DFT results

bare (110) face of NiAl, surface Al atom (bonded to 6 Ni and 4 Al, and to W of the adsorbate; 0.1 Å above the adsorbate-free surface's top heavy atom) beside reacted W(CO)6 (split into C5O5W (on Al and Ni) and CO (on Ni)), coverage 1.08 per nm² / RPBE ΔSCF on r2SCAN+rVV10 geometries (remark: its lab check passed, but had no case like this; its calibration, in a metal, may not carry over; other products may be lower) / Al 2p3/2 BE (vs. EF, one-point calibration to experiment): 72.45 eV
amorphous InGaZnO4 surface with an OH density of 6.9 nm⁻², etch step HCl(g) → Cl (held as an anion, near the surface but with no covalent bond to it) + H (on 1 O) (HCl splitting its H-Cl bond, starting over Ga and O), 1.16 nm² cell / r2SCAN+rVV10 (remark: not checked against measurements; one patch of a glass that a learned potential made; the surface is metastable, as it has a lower form) / ΔE_rxn (separated reactants → product): -1.09 eV
dissociative electron ionisation of an isolated ZrCl2I molecule giving neutral ZrCl2, I⁺ and 2 outgoing electrons / ωB97M-V//ωB97X-D3(BJ) (remark: not checked against measurements; includes a large, rough spin-orbit shift) / thermodynamic energy threshold E_thr at 0 K: 14.01 eV
CH2CHCCH* → CHCHCCH* + H* on Cu(111) / harmonic transition-state theory on r2SCAN+rVV10//rev-vdW-DF2 (remark: the same calculation in rev-vdW-DF2 missed its lab check on barriers) / log10 of the forward rate constant in s⁻¹ at 200 °C: 2.2 / log10 of the forward rate constant in s⁻¹ at 300 °C: 4.0 / log10 of the forward rate constant in s⁻¹ at 400 °C: 5.3 / log₁₀(k_−1/s⁻¹), reverse step, per site with θ = 1 for each reacting adsorbate, T = 300 °C: 6.5 / log10 of the reactive sticking coefficient at 300 °C: 0.0
Si(110), with one H on each top Si atom versus amorphous SiO2 with 4.1 OH per nm², initial uptake of SiHCl3 with no inhibitor, precursor at 10 Pa / transition-state theory on ωB97M-V//r2SCAN+rVV10 (no better than guessing on published processes) (remark: r2SCAN+rVV10 missed its lab check on sticking probabilities; first steps on ideal surfaces, not a film's selectivity; one patch of a glass that a learned potential made; the limits are for a further step that takes 1 s or no time; the slab has a lower form; this approach missed its lab check on selectivity) / lower limit of log10 of the uptake rate on H-terminated Si(110) over that on SiO2 (400 °C): -15.8 / lower limit of log10 of the uptake rate on H-terminated Si(110) over that on SiO2 (500 °C): -13.5 / lower limit of log10 of the uptake rate on H-terminated Si(110) over that on SiO2 (600 °C): -11.8 / upper limit of log10 of the uptake rate on H-terminated Si(110) over that on SiO2 (400 °C): -10.4 / upper limit of log10 of the uptake rate on H-terminated Si(110) over that on SiO2 (500 °C): -8.8 / upper limit of log10 of the uptake rate on H-terminated Si(110) over that on SiO2 (600 °C): -7.6
the gas-phase reaction Al(CH3CH(CH2)CH3)Cl2 → AlCl2 + CH3CH(CH2)CH3 / rev-vdW-DF2//PBE0-D3(BJ) (remark: not checked against measurements) / reaction enthalpy at 298 K: 310.1 kJ/mol
NbBr3* on Si-terminated NbSi2(10-12) / rev-vdW-DF2 (remark: this method missed its lab check; the surface itself rearranges) / chemisorption or physisorption energy (negative if bound): -4.63 eV / formation energy referenced to solid Nb and gas-phase HBr and H2: -4.96 eV
Si–Si oxidation by HO2⁻(aq) in silicon modeled as the SiH2(OH)-Si(SiH3)3 cluster, 3 further explicit waters, etchant at 1 mol/L, multistep oxidation / ωB97M-V/SMD//B3LYP-D4 (remark: this method missed its lab check) / Gibbs energy change ΔG for forming the prereaction complex from the separated reactants at 25 °C: -15.7 kJ/mol / ΔG‡(TS1) vs. separated reactants (Si–O formation, 25 °C): 17.9 kJ/mol / Gibbs free energy change for forming the intermediate adduct from the separated reactants at 25 °C: -8.4 kJ/mol / Gibbs free energy change from the free reactants to the second transition state (Si–O bond forms as the Si–Si and O–O bonds break) at 25 °C: 9.2 kJ/mol / Gibbs energy ΔG of the post-reactive complex relative to the reactants at infinite separation (25 °C): -512.8 kJ/mol